* Zn3FeO4 (space group Amm2), spins up-up-down: GGA-PBEsol density of states within about 0.4 eV of the Fermi level 0.367 states/eV per atom, spin polarisation near the Fermi level -26.21 %, largest spin moment on one atom 3.514 μB
* In2SbAs (space group P-6m2), at 3 GPa: r²SCAN-L density of states within about 0.4 eV of the Fermi level 0.424 states/eV per atom
* VSn4S6Se4 (space group P3m1): optB88-vdW density of states within about 0.4 eV of the Fermi level 0.280 states/eV per atom, spin polarisation near the Fermi level 61.78 %, largest spin moment on one atom 1.422 μB
* Ga2Ti7O6 (space group C2/m): TM density of states within about 0.4 eV of the Fermi level 0.421 states/eV per atom